Pb2CGe (P3m1) was studied in PBE+D3 (remark: doubtful), where its average DOS within approximately ±0.2 eV of the Fermi level equals 0.348 states/eV per atom and its average electron speed at the Fermi level equals 4.230 10⁵ m/s.

Within DFT (PBEsol), Ni$_{6}$ZrHf (P$\bar{6}$m2, No. 187) (ε_[11$\bar{2}$0] = +3%, uniaxial) is found to have an average DOS within approximately ±0.2 eV of the Fermi level of 0.274 states/eV per atom.